{"compound": "Ga0.75Al0.25As/In0.125Al0.375Ga0.5As, (001) orientation, at the in-plane lattice constant of GaAs", "method": "HSE06 + SOC", "E_c(In0.125Al0.375Ga0.5As) - E_c(Ga0.75Al0.25As) [eV]": 0.0623, "E_v(Ga0.75Al0.25As) - E_v(In0.125Al0.375Ga0.5As) [eV]": -0.00459, "calculated E_g(Ga0.75Al0.25As) [eV]": 1.62, "calculated E_g(In0.125Al0.375Ga0.5As) [eV]": 1.68}
{"compound": "Hg0.6875Cd0.3125Te/CdTe on CdTe(001)", "method": "HSE06 + SOC", "E_c(CdTe) - E_c(Hg0.6875Cd0.3125Te) [eV]": 0.822, "E_v(Hg0.6875Cd0.3125Te) - E_v(CdTe) [eV]": 0.339, "calculated E_g(Hg0.6875Cd0.3125Te) [eV]": 0.105, "calculated E_g(CdTe) [eV]": 1.27}
{"compound": "InAs/Al0.25Ga0.75As0.125Sb0.875, (001) orientation, at the in-plane lattice constant of InP", "method": "HSE06 + SOC", "E_c(Al0.25Ga0.75As0.125Sb0.875) - E_c(InAs) [eV]": 1.09, "E_v(InAs) - E_v(Al0.25Ga0.75As0.125Sb0.875) [eV]": -0.505, "calculated E_g(InAs) [eV]": 0.319, "calculated E_g(Al0.25Ga0.75As0.125Sb0.875) [eV]": 0.906}
{"compound": "In0.3125Ga0.6875Sb/AlAs0.25Sb0.75 on In0.125Al0.875Sb(001)", "method": "HSE06 + SOC", "E_c(AlAs0.25Sb0.75) - E_c(In0.3125Ga0.6875Sb) [eV]": 0.432, "E_v(In0.3125Ga0.6875Sb) - E_v(AlAs0.25Sb0.75) [eV]": 0.488, "calculated E_g(In0.3125Ga0.6875Sb) [eV]": 0.299, "calculated E_g(AlAs0.25Sb0.75) [eV]": 1.22}
{"compound": "InAs/In0.5Al0.5As0.75Sb0.25, (001) orientation, at the in-plane lattice constant of In0.75Al0.25As", "method": "HSE06 + SOC", "E_c(In0.5Al0.5As0.75Sb0.25) - E_c(InAs) [eV]": 0.720, "E_v(InAs) - E_v(In0.5Al0.5As0.75Sb0.25) [eV]": 0.0582, "calculated E_g(InAs) [eV]": 0.316, "calculated E_g(In0.5Al0.5As0.75Sb0.25) [eV]": 1.09}
{"compound": "La0.5Bi0.5GaO3/NaSbO3 on La0.5Y0.5GaO3(001)", "method": "a dielectric-dependent hybrid + SOC", "remark": "this method failed a lab check: barrier for electrons", "E_c(NaSbO3) - E_c(La0.5Bi0.5GaO3) [eV]": -1.71}
{"compound": "In0.1875Ga0.8125As0.6875Sb0.3125/Al0.375In0.625As, (001) orientation, at the in-plane lattice constant of InP", "method": "HSE06 + SOC", "E_c(Al0.375In0.625As) - E_c(In0.1875Ga0.8125As0.6875Sb0.3125) [eV]": 0.136, "E_v(In0.1875Ga0.8125As0.6875Sb0.3125) - E_v(Al0.375In0.625As) [eV]": 0.444, "calculated E_g(In0.1875Ga0.8125As0.6875Sb0.3125) [eV]": 0.569, "calculated E_g(Al0.375In0.625As) [eV]": 1.15}
{"compound": "Ga0.875In0.125Sb/AlSb0.625As0.375, (001) orientation, at the in-plane lattice constant of GaSb", "method": "HSE06 + SOC", "E_c(AlSb0.625As0.375) - E_c(Ga0.875In0.125Sb) [eV]": 0.273, "E_v(Ga0.875In0.125Sb) - E_v(AlSb0.625As0.375) [eV]": 0.601, "calculated E_g(AlSb0.625As0.375) [eV]": 1.33}
{"compound": "GaSb0.6875As0.3125/GaAs, (001) orientation, at the in-plane lattice constant of In0.235Ga0.765As", "method": "HSE06 + SOC", "E_c(GaAs) - E_c(GaSb0.6875As0.3125) [eV]": -0.345, "E_v(GaSb0.6875As0.3125) - E_v(GaAs) [eV]": 0.661, "calculated E_g(GaSb0.6875As0.3125) [eV]": 0.730, "calculated E_g(GaAs) [eV]": 1.05}
{"compound": "Ga0.375In0.625As/AlSb0.5625As0.4375, (001) orientation, at the in-plane lattice constant of InP", "method": "HSE06 + SOC", "E_c(AlSb0.5625As0.4375) - E_c(Ga0.375In0.625As) [eV]": 0.974, "E_v(Ga0.375In0.625As) - E_v(AlSb0.5625As0.4375) [eV]": -0.0304, "calculated E_g(Ga0.375In0.625As) [eV]": 0.536, "calculated E_g(AlSb0.5625As0.4375) [eV]": 1.48}
{"compound": "Al0.5In0.5As/Ga0.6875In0.3125Sb, (001) orientation, at the in-plane lattice constant of In0.875Al0.125As", "method": "HSE06 + SOC", "E_c(Ga0.6875In0.3125Sb) - E_c(Al0.5In0.5As) [eV]": 0.227, "E_v(Al0.5In0.5As) - E_v(Ga0.6875In0.3125Sb) [eV]": -0.983, "calculated E_g(Al0.5In0.5As) [eV]": 1.14, "calculated E_g(Ga0.6875In0.3125Sb) [eV]": 0.383}
{"compound": "Ge0.3125Si0.6875/Si, (001) orientation, at the in-plane lattice constant of Si", "method": "HSE06 + SOC", "E_c(Si) - E_c(Ge0.3125Si0.6875) [eV]": -0.0993, "E_v(Ge0.3125Si0.6875) - E_v(Si) [eV]": 0.326, "calculated E_g(Ge0.3125Si0.6875) [eV]": 0.896, "calculated E_g(Si) [eV]": 1.12}
{"compound": "In0.6875Ga0.3125As0.8125P0.1875/In0.375Al0.625As0.6875P0.3125, (001) orientation, at the in-plane lattice constant of In0.375Al0.625As0.6875P0.3125", "method": "HSE06 + SOC", "E_c(In0.375Al0.625As0.6875P0.3125) - E_c(In0.6875Ga0.3125As0.8125P0.1875) [eV]": 0.773, "E_v(In0.6875Ga0.3125As0.8125P0.1875) - E_v(In0.375Al0.625As0.6875P0.3125) [eV]": 0.487, "calculated E_g(In0.6875Ga0.3125As0.8125P0.1875) [eV]": 0.693, "calculated E_g(In0.375Al0.625As0.6875P0.3125) [eV]": 1.95}
{"compound": "Ga0.25In0.75As/In0.1875Al0.8125As0.8125Sb0.1875, (001) orientation, at the in-plane lattice constant of In0.1875Al0.8125As0.8125Sb0.1875", "method": "HSE06 + SOC", "E_c(In0.1875Al0.8125As0.8125Sb0.1875) - E_c(Ga0.25In0.75As) [eV]": 0.979, "E_v(Ga0.25In0.75As) - E_v(In0.1875Al0.8125As0.8125Sb0.1875) [eV]": 0.315, "calculated E_g(Ga0.25In0.75As) [eV]": 0.457, "calculated E_g(In0.1875Al0.8125As0.8125Sb0.1875) [eV]": 1.75}
{"compound": "ZnSe/Al0.25In0.75P, (110) orientation, at the in-plane lattice constant of Al0.25In0.75P", "method": "HSE06 + SOC", "remark": "this method failed a lab check: barrier for electrons", "E_c(Al0.25In0.75P) - E_c(ZnSe) [eV]": 0.175}
{"compound": "Ga0.25In0.75As/In0.375Al0.625As0.6875Sb0.3125, (001) orientation, at the in-plane lattice constant of In0.25Al0.75As", "method": "HSE06 + SOC", "E_c(In0.375Al0.625As0.6875Sb0.3125) - E_c(Ga0.25In0.75As) [eV]": 0.941, "E_v(Ga0.25In0.75As) - E_v(In0.375Al0.625As0.6875Sb0.3125) [eV]": -0.118, "calculated E_g(Ga0.25In0.75As) [eV]": 0.468, "calculated E_g(In0.375Al0.625As0.6875Sb0.3125) [eV]": 1.29}
{"compound": "Ga0.625Al0.375N/Ga0.875In0.125N, (0001) orientation, at the in-plane lattice constant of Al0.0625Ga0.9375N", "method": "HSE06 + SOC", "E_c(Ga0.875In0.125N) - E_c(Ga0.625Al0.375N) [eV]": -0.779, "calculated E_g(Ga0.625Al0.375N) [eV]": 3.91, "calculated E_g(Ga0.875In0.125N) [eV]": 2.72}
{"compound": "ZnTe0.5625S0.4375/ZnSe, (001) orientation, at the in-plane lattice constant of GaAs", "method": "HSE06 + SOC", "E_c(ZnSe) - E_c(ZnTe0.5625S0.4375) [eV]": -0.325, "E_v(ZnTe0.5625S0.4375) - E_v(ZnSe) [eV]": 0.661, "calculated E_g(ZnTe0.5625S0.4375) [eV]": 1.98, "calculated E_g(ZnSe) [eV]": 2.32}
{"compound": "Ga0.1875In0.8125As/AlSb0.875As0.125, (001) orientation, at the in-plane lattice constant of In0.75Al0.25As", "method": "HSE06 + SOC", "E_c(AlSb0.875As0.125) - E_c(Ga0.1875In0.8125As) [eV]": 1.16, "E_v(Ga0.1875In0.8125As) - E_v(AlSb0.875As0.125) [eV]": -0.234, "calculated E_g(Ga0.1875In0.8125As) [eV]": 0.406, "calculated E_g(AlSb0.875As0.125) [eV]": 1.33}
{"compound": "Ga0.6875In0.3125As/AlP0.25As0.75, (001) orientation, at the in-plane lattice constant of In0.25Al0.75As", "method": "HSE06 + SOC", "E_c(AlP0.25As0.75) - E_c(Ga0.6875In0.3125As) [eV]": 0.380, "E_v(Ga0.6875In0.3125As) - E_v(AlP0.25As0.75) [eV]": 0.557, "calculated E_g(Ga0.6875In0.3125As) [eV]": 0.801, "calculated E_g(AlP0.25As0.75) [eV]": 1.74}
{"compound": "In0.5625Ga0.4375As/Al0.0625Ga0.9375As0.75Sb0.25 on InP(001)", "method": "HSE06 + SOC", "E_c(Al0.0625Ga0.9375As0.75Sb0.25) - E_c(In0.5625Ga0.4375As) [eV]": 0.339, "E_v(In0.5625Ga0.4375As) - E_v(Al0.0625Ga0.9375As0.75Sb0.25) [eV]": -0.252, "calculated E_g(In0.5625Ga0.4375As) [eV]": 0.601, "calculated E_g(Al0.0625Ga0.9375As0.75Sb0.25) [eV]": 0.688}
{"compound": "Ga0.625In0.375N/Al0.875In0.125N, (0001) orientation, at the in-plane lattice constant of Mg0.125Zn0.875O", "method": "HSE06 + SOC", "E_c(Al0.875In0.125N) - E_c(Ga0.625In0.375N) [eV]": 1.54, "calculated E_g(Ga0.625In0.375N) [eV]": 1.88, "calculated E_g(Al0.875In0.125N) [eV]": 4.15}
{"compound": "Ga0.875Al0.125N/Ga0.625In0.375N, (10−10) orientation, at the in-plane lattice constant of In0.125Ga0.875N", "method": "HSE06 + SOC", "E_c(Ga0.625In0.375N) - E_c(Ga0.875Al0.125N) [eV]": -0.881, "calculated E_g(Ga0.875Al0.125N) [eV]": 3.17, "calculated E_g(Ga0.625In0.375N) [eV]": 1.98}
{"compound": "In0.875Ga0.125As/In0.3125Al0.6875As on In0.375Al0.625As(001)", "method": "HSE06 + SOC", "E_c(In0.3125Al0.6875As) - E_c(In0.875Ga0.125As) [eV]": 0.976, "E_v(In0.875Ga0.125As) - E_v(In0.3125Al0.6875As) [eV]": 0.483, "calculated E_g(In0.875Ga0.125As) [eV]": 0.376, "calculated E_g(In0.3125Al0.6875As) [eV]": 1.83}